{"formula": "monoclinic Mn(NH2SO3)2·4H2O", "sg": "P21/c", "xc": "r2SCAN+U+rVV10", "heat of formation [eV atom⁻¹]": -1.11}
{"formula": "monoclinic Sc6C2ON2", "sg": "C2/m", "xc": "r²SCAN", "reflectance at 450 nm [%]": 29, "reflectance at 550 nm [%]": 34, "reflectance at 633 nm [%]": 35, "reflectance at 650 nm [%]": 35}
{"formula": "orthorhombic Fe2Pd3Pt", "sg": "Cmcm", "xc": "r²SCAN", "modulus of the Fe atomic spin moment with SO coupling [μB]": 3.43, "modulus of the Pd atomic spin moment with SO coupling [μB]": 0.32, "modulus of the Pt atomic spin moment with SO coupling [μB]": 0.40, "total ms (with SOC) [μB per formula unit]": 7.95}
{"formula": "hexagonal AcH2F", "sg": "P63/mmc", "xc": "r2SCAN + SOC", "r²SCAN energy gap with spin-orbit interaction [eV]": 2.83}
{"formula": "tetragonal CaMgPd2", "sg": "P4/mmm", "xc": "r²SCAN", "unscreened Drude plasma energy [eV]": 6.02, "lowest of the three principal unscreened plasma energies [eV]": 5.53, "lowest plasmon energy ħω_pl [eV]": 8.68, "negative of the ratio of the real to the imaginary part of the permittivity at 633 nm": 0.81, "solar absorptance of an opaque sample [%]": 27, "luminous transmittance of a 10 nm thick film [%]": 41}
{"formula": "monoclinic Tl2Ag3(PO4)3", "sg": "C2/c", "xc": "r²SCAN", "first-neighbor distance r(P–O) [Å]": 1.52, "first-neighbor distance r(Tl–O) [Å]": 2.17, "first-neighbor distance r(Ag–O) [Å]": 2.43}
{"formula": "cubic Cu2MgO4", "sg": "Fd-3m", "xc": "r²SCAN", "mean Cu Bader volume [Å³]": 7.5, "mean Mg Bader volume [Å³]": 5.2, "mean O Bader volume [Å³]": 12.8}
{"formula": "trigonal Pt2Al3", "sg": "P-3m1", "xc": "r²SCAN", "bulk modulus B [GPa]": 169}
{"formula": "tetragonal HfZrPd2Cu2Al2", "sg": "P-4m2", "xc": "r²SCAN", "first-neighbor distance r(Cu–Al) [Å]": 2.71, "first-neighbor distance r(Hf–Cu) [Å]": 2.71, "first-neighbor distance r(Hf–Pd) [Å]": 2.71, "first-neighbor distance r(Pd–Al) [Å]": 2.71, "first-neighbor distance r(Zr–Pd) [Å]": 2.75}
{"formula": "La3RhPdPtSn3", "sg": "P-6", "xc": "r²SCAN", "ε″ (interband, 3 eV)": 14, "ε″ (interband, 5 eV)": 8.8}
{"formula": "orthorhombic Lu2TiO5", "sg": "Cmcm", "xc": "r²SCAN", "hole eff. mass (c direction) [m₀]": 1.2, "m*h,a [m₀]": 2.1, "hole effective mass along the b axis [m₀]": 2.3}
{"formula": "BaSr5Mg6", "sg": "Cmmm", "xc": "r²SCAN", "occupation n_5p per Ba atom": 6.0, "mean energy of the filled barium 5p states measured from the Fermi level [eV]": -14.06}
{"formula": "Ca2PdIn3", "sg": "P63/mmc", "xc": "r²SCAN", "σ_abs/V for a small spherical nanoparticle in water at λ = 400–700 nm [μm²/μm³]": 21, "σ_abs/V for a small spherical nanoparticle in water at λ = 700–1350 nm [μm²/μm³]": 5.2}
{"formula": "AuCrSnS3", "sg": "Cmcm", "xc": "r²SCAN", "mean combined spin moment of each Cr atom and the polarization it induces [μB]": 3}
{"formula": "rhombohedral potassium ytterbium diselenide (KYbSe2)", "sg": "R-3m", "xc": "r2SCAN+rVV10", "real dielectric function ε1(633 nm)": 3.6, "imaginary part of the relative permittivity at 633 nm": 0.57}
{"formula": "tetragonal Hf4GaAl", "sg": "P4/mcc", "xc": "r²SCAN", "plasma frequency [eV]": 3.63, "root mean square (RMS) electron velocity on the Fermi surface [×10⁵ m/s]": 3.35, "resistivity–mean free path product (ρλ) [×10⁻¹⁶ Ω m²]": 13.6, "lowest Drude plasma frequency [eV]": 2.95, "maximum plasma frequency [eV]": 4.70, "product of resistivity and electron mean free path along the most favourable axis [×10⁻¹⁶ Ω m²]": 8.76}
{"formula": "tetragonal BaCu4TiO(PO4)4", "sg": "P4212", "xc": "HSE", "computed direct gap Eg^dir [eV]": 4.25}
{"formula": "tetragonal MoFe3Ir12", "sg": "P4/mmm", "xc": "r²SCAN", "computed bandgap [eV]": 0.00}
{"formula": "CeRu3B2", "sg": "P6/mmm", "xc": "r²SCAN", "mean Bader effective charge QB of Ce [e]": 1.39, "mean Bader effective charge QB of Ru [e]": -0.26, "mean Bader effective charge QB of B [e]": -0.30}
{"formula": "tetragonal FeCu5Ga2", "sg": "P4/mmm", "xc": "r²SCAN", "heat of formation [eV atom⁻¹]": -0.04}
{"formula": "orthorhombic Ca7MnN6", "sg": "Pbcn", "xc": "r²SCAN", "effective mass of electrons [m₀]": 5.50}
{"formula": "Sr3Pt7Zn2", "sg": "R-3m", "xc": "r²SCAN", "ε″ (interband, 3 eV)": 11, "ε″ (interband, 5 eV)": 5.2}
{"formula": "rhombohedral YPdAuZn", "sg": "R3m", "xc": "r²SCAN", "plasma frequency [eV]": 5.78, "root mean square (RMS) electron velocity on the Fermi surface [×10⁵ m/s]": 6.92, "resistivity–mean free path product (ρλ) [×10⁻¹⁶ Ω m²]": 11.3, "lowest Drude plasma frequency [eV]": 3.97, "maximum plasma frequency [eV]": 6.50, "product of resistivity and electron mean free path along the most favourable axis [×10⁻¹⁶ Ω m²]": 9.32}
{"formula": "hexagonal Zr5Ge3N", "sg": "P63/mcm", "xc": "r²SCAN", "bulk modulus B [GPa]": 151}